{"compound": "θ-Al2Cu", "space_group": "I4/mcm", "expt.": "formation enthalpy = -9.75 kcal/mol (298 K)", "method": "SCAN", "remark": "doubtful: it includes the strain energy of another functional's geometry", "formation energy [eV/atom]": -0.3}
{"compound": "ordered Cd₀.₂Hg₀.₄Zn₀.₄Se", "space_group": "R3m", "system": "+2.4% biaxial strain in the (0001) plane", "method": "r²SCAN", "unit-cell parameter a [Å]": 4.305, "cell parameter along the c axis [Å]": 51.13, "mass per unit volume [g/cm^3]": 6.309, "average nearest-neighbor distance ⟨dNN⟩ [Å]": 2.564, "minimum first-shell distance around Se [Å]": 2.445, "distance from Se to its farthest first-shell neighbor [Å]": 2.669}
{"compound": "Ca6HfSe2S6", "space_group": "Fm-3m", "method": "mBEEF", "formation energy [eV/atom]": -2.2}
{"compound": "ordered Sc₀.₂₅Ga₀.₂₅Al₀.₅N", "space_group": "Cmmm", "system": "at 16 GPa", "method": "PBEsol", "minimum optical phonon frequency ω_min at the Γ point (imaginary modes negative) [cm-1]": 204.3, "orientation-averaged phonon thermal conductivity at 300 K [W/m-K]": 28.52, "average κL at 300 K (isotopically pure) [W/m-K]": 28.77}
{"compound": "ordered SnS₀.₈Te₀.₂", "space_group": "C2/m", "method": "PBEsol", "remark": "without LO-TO splitting", "highest phonon wavenumber at q = 0 (without LO–TO splitting) [cm-1]": 204}
{"compound": "AlCuRu₂", "space_group": "P4/mmm", "method": "LDA", "elastic stiffness c13 [GPa]": 208.8, "elastic stiffness c33 [GPa]": 319.6, "elastic stiffness c44 [GPa]": 177.2, "Poisson's ratio (Voigt–Reuss–Hill average)": 0.303, "polycrystalline longitudinal sound velocity [km s⁻¹]": 6.375, "speed of sound (shear waves, polycrystal) [km s⁻¹]": 3.388}
{"compound": "GeNiPd", "space_group": "P4/nmm", "system": "+1.5% biaxial strain in the (110) plane", "method": "r²SCAN", "minimum optical phonon frequency ω_min at the Γ point (imaginary modes negative) [cm-1]": 91.12}
{"compound": "Mo₂RuV₃", "space_group": "P4/mmm", "method": "TPSS", "computed energy gap [eV]": 0.0}